Simulation summary

B1 silver(I) chloride, Au_{Ag}, 1/16 substitution / PBEsol (remark: doubtful) / ΔE_sub: 1.11 eV
orthorhombic HfTa₂ZrSi₄ [Pmm2], Ta_{Zr}⁰, supercell size: 32 atoms / WC / density of states within about 0.4 eV of the Fermi energy: 0.476 states/eV per atom